First-principles data

Crystal & Space group & System & Functional & Remark & Result \\
\hline
indium(III) arsenide (InAs) & F-43m & perfect dislocation of pure screw character, Burgers vector 1/2⟨110⟩, line along ⟨110⟩, core structure: shuffle set, in the middle of a six-membered ring, dipole array with cores 21 Å apart & LAK on r²SCAN geometries & not checked against measurements; the cell has little or no gap, so it may not be converged & line energy of the dislocation, sum of core energy and elastic strain energy 0.652 eV/Å \\
boron arsenide (BAs) & F-43m & intrinsic Frank partial, partial with b = 1/3⟨111⟩ bounding a (111) stacking fault, ξ ∥ ⟨110⟩, lowest-energy core of those found, dipole supercell with cores 14 Å apart & HSE06 on r²SCAN geometries & not checked against measurements; a split core, whose energy depends on the cell & average line energy of the As- and B-terminated dislocation cores, sum of core, elastic strain and fault terms 1.582 eV/Å \\
gallium antimonide (GaSb) & F-43m & 1/2⟨110⟩{001} edge dislocation, Burgers vector 1/2⟨110⟩, line along ⟨110⟩, glide plane (001), core structure: 5/7 ring, dipole array with cores 22 Å apart & HSE06 on r²SCAN geometries & not checked against measurements; the cell has little or no gap, so it may not be converged; an electronic state is unsure; the crystal between the cell's cores is strongly sheared & dislocation line energy (core + elastic), average of the Ga and Sb cores 0.848 eV/Å \\
silicon carbide (SiC) & P63mc & threading edge dislocation (TED), 4H form, slip vector 1/3⟨11-20⟩ on (1-100), line sense along [0001], best core structure found by energy, cores of the dipole array 11 Å apart & DFT (r2SCAN) & not checked against measurements & average dislocation energy per unit length for two non-identical cores, core and elastic terms included 2.644 eV/Å; elastic energy prefactor Kb²/(4π) of the dislocation line 1.181 eV/Å; average excess volume per unit length of the two inequivalent dislocation cores 2.3 Å³/Å \\
aluminum nitride (AlN) & P63mc & sessile 1/6⟨20-23⟩ partial bounding an I1 basal stacking fault, b = 1/6⟨2-203⟩, ξ = ⟨11-20⟩, SF plane (0001), best core geometry from the search, dipole configuration under periodic boundary conditions, core spacing 16 Å & dielectric-dependent r²SCAN hybrid on r²SCAN geometries & not checked against measurements & average line energy of the Al- and N-terminated dislocation cores, sum of core, elastic strain and fault terms 2.578 eV/Å \\
cadmium telluride (CdTe) & F-43m & 60° perfect dislocation, Burgers vector 1/2⟨110⟩, line along ⟨110⟩, glide plane (111), core structure: glide set, with a 5/7 ring and a single period, dipole array with cores 22 Å apart & HSE06 on r²SCAN geometries & not checked against measurements & dislocation line energy (core + elastic), average of the Cd and Te cores 0.598 eV/Å \\
gallium(III) nitride (GaN) & P63mc & perfect screw dislocation on the (0001) basal plane, Burgers vector 1/3⟨11-20⟩, line along ⟨11-20⟩, core structure: glide set, reconstructed with a double period, dipole array with cores 16 Å apart & dielectric-dependent r²SCAN hybrid on r²SCAN geometries & not checked against measurements & line energy of the dislocation, sum of core energy and elastic strain energy 1.685 eV/Å \\
zirconium (Zr) & P63/mmc & {10-10}⟨11-20⟩ edge dislocation, 1/3⟨11-20⟩ dislocation on (1-100), line parallel to [0001], dipole separation 25 Å under periodic boundary conditions & r²SCAN on PBEsol geometries & not checked against measurements & line energy of the dislocation, sum of core energy and elastic strain energy 0.756 eV/Å \\
hafnium (Hf) & P63/mmc & basal edge dislocation with b = 1/3⟨11-20⟩, Burgers vector b = 1/3⟨11-20⟩, dislocation line ∥ ⟨1-100⟩, glide plane (0001), periodic dipole array, core–core distance 27 Å & RPBE on PBEsol geometries & not checked against measurements & line energy of the dislocation, sum of core energy and elastic strain energy 0.890 eV/Å \\
carbon (C) & Fd-3m & perfect dislocation of pure screw character, Burgers vector 1/2⟨110⟩, line along ⟨110⟩, core structure: glide set, reconstructed with a double period, dipole array with cores 12 Å apart & dielectric-dependent r²SCAN hybrid on r²SCAN geometries & not checked against measurements & line energy of the dislocation, sum of core energy and elastic strain energy 3.475 eV/Å \\
titanium (Ti) & P63/mmc & basal edge dislocation with b = 1/3⟨11-20⟩, Burgers vector b = 1/3⟨11-20⟩, dislocation line ∥ ⟨1-100⟩, glide plane (0001), periodic dipole array, core–core distance 25 Å & RPBE on PBEsol geometries & not checked against measurements & line energy of the dislocation, sum of core energy and elastic strain energy 0.695 eV/Å \\
zinc sulphide (ZnS) & F-43m & 1/2⟨110⟩{001} edge dislocation, b = 1/2⟨110⟩, ξ ∥ ⟨110⟩, (001) glide plane, most favourable core geometry identified, periodic array of dipoles with cores spaced 19 Å & HSE06 on r²SCAN geometries & not checked against measurements; the crystal between the cell's cores is strongly sheared & dislocation line energy (core + elastic), average of the S and Zn cores 1.150 eV/Å \\
BP & F-43m & perfect screw dislocation, Burgers vector 1/2⟨110⟩, line along ⟨110⟩, core structure: glide set, reconstructed with a double period, dipole array with cores 16 Å apart & dielectric-dependent r²SCAN hybrid on r²SCAN geometries & not checked against measurements & line energy of the dislocation, sum of core energy and elastic strain energy 1.759 eV/Å \\
niobium metal (Nb) & Im-3m & edge dislocations with b = 1/2⟨111⟩, slip vector 1/2⟨111⟩ on (110), line sense along ⟨112⟩, dipole configuration with 25 Å between the two cores & RPBE on PBEsol geometries & not checked against measurements & line energy of the dislocation, sum of core energy and elastic strain energy 0.612 eV/Å \\
indium(III) nitride (InN) & P63mc & 30° Shockley partial on (0001), Burgers vector 1/3⟨1-100⟩, line along ⟨11-20⟩, glide plane (0001), core structure: glide set, unreconstructed, dipole array with cores 17 Å apart & HSE06 on r²SCAN geometries & not checked against measurements; the cell has little or no gap, so it may not be converged & average line energy of the In- and N-terminated dislocation cores, sum of core, elastic strain and fault terms 0.596 eV/Å \\
aluminum arsenide (AlAs) & F-43m & 60° perfect dislocation, Burgers vector 1/2⟨110⟩, line along ⟨110⟩, glide plane (111), core structure: glide set, with a 5/7 ring and a single period, dipole array with cores 20 Å apart & dielectric-dependent r²SCAN hybrid on r²SCAN geometries & not checked against measurements & dislocation line energy (core + elastic), average of the Al and As cores 1.069 eV/Å \\
indium(III) phosphide (InP) & F-43m & perfect dislocation of pure screw character, Burgers vector 1/2⟨110⟩, line along ⟨110⟩, core structure: shuffle set, in the middle of a six-membered ring, dipole array with cores 20 Å apart & dielectric-dependent r²SCAN hybrid on r²SCAN geometries & not checked against measurements & line energy of the dislocation, sum of core energy and elastic strain energy 0.710 eV/Å \\
germanium (Ge) & Fd-3m & 1/2⟨110⟩{001} edge dislocation, Burgers vector 1/2⟨110⟩, line along ⟨110⟩, glide plane (001), core structure: 5/7 ring, dipole array with cores 20 Å apart & dielectric-dependent r²SCAN hybrid on r²SCAN geometries & not checked against measurements; the cell has little or no gap, so it may not be converged; an electronic state is unsure; the crystal between the cell's cores is strongly sheared & line energy of the dislocation, sum of core energy and elastic strain energy 1.001 eV/Å \\
zinc(II) selenide (ZnSe) & F-43m & perfect dislocation of pure screw character, Burgers vector 1/2⟨110⟩, line along ⟨110⟩, core structure: shuffle set, in the middle of a six-membered ring, dipole array with cores 20 Å apart & HSE06 on r²SCAN geometries & not checked against measurements & line energy of the dislocation, sum of core energy and elastic strain energy 0.539 eV/Å \\
Ag & Fm-3m & 1/2⟨110⟩ edge dislocation, Burgers vector 1/2⟨110⟩, line along ⟨112⟩, glide plane (111), dipole array with cores 25 Å apart & DFT (PBEsol) & not checked against measurements & line energy of the dislocation, sum of core energy and elastic strain energy 0.463 eV/Å; elastic energy prefactor Kb²/(4π) of the dislocation line 0.230 eV/Å; dislocation excess volume per unit length 3.5 Å³/Å \\
Al & Fm-3m & 1/2⟨110⟩ 60° dislocation, Burgers vector 1/2⟨110⟩, line along ⟨110⟩, glide plane (111), dipole array with cores 24 Å apart & DFT (PBEsol) & not checked against measurements & line energy of the dislocation, sum of core energy and elastic strain energy 0.374 eV/Å; dislocation excess volume per unit length 4.1 Å³/Å \\
zinc telluride (ZnTe) & F-43m & intrinsic Frank partial, partial with b = 1/3⟨111⟩ bounding a (111) stacking fault, ξ ∥ ⟨110⟩, lowest-energy core of those found, dipole supercell with cores 20 Å apart & HSE06 on r²SCAN geometries & not checked against measurements; a split core, whose energy depends on the cell & average line energy of the Te- and Zn-terminated dislocation cores, sum of core, elastic strain and fault terms 0.712 eV/Å \\
GaP & F-43m & 30° Shockley partial, Burgers vector 1/6⟨112⟩, line along ⟨110⟩, glide plane (111), core structure: glide set, with its core atoms paired along the line, dipole array with cores 19 Å apart & HSE06 on r²SCAN geometries & not checked against measurements & average line energy of the Ga- and P-terminated dislocation cores, sum of core, elastic strain and fault terms 0.440 eV/Å \\
gallium(III) arsenide (GaAs) & F-43m & 90° Shockley partial dislocation, Burgers vector 1/6⟨112⟩, line along ⟨110⟩, glide plane (111), core structure: glide set, with the double-period reconstruction, dipole array with cores 20 Å apart & dielectric-dependent r²SCAN hybrid on r²SCAN geometries & not checked against measurements & average line energy of the As- and Ga-terminated dislocation cores, sum of core, elastic strain and fault terms 0.575 eV/Å \\